Computed values

[r2SCAN] KPtSbO4 [Pnma, orthorhombic], temperature: 300: maximum directional lattice thermal conductivity at 300 K from the Boltzmann transport equation with r2SCAN = 14.74 W/mK, directionally averaged lattice thermal conductivity κl at 300 K for a monoisotopic composition (Peierls–Boltzmann equation, r2SCAN) = 7.19 W/mK, 4-phonon to total scattering rate ratio for heat-carrying modes (phonon BTE, r2SCAN, 300 K) = 9 %, thermal-conductivity-weighted median phonon mean free path at 300 K from r2SCAN BTE calculations = 18.2 nm, aa component of the lattice thermal conductivity tensor at 300 K (BTE with r2SCAN force constants) = 0.85 W/mK, BTE-calculated b-direction phonon thermal conductivity κph at 300 K in r2SCAN = 14.74 W/mK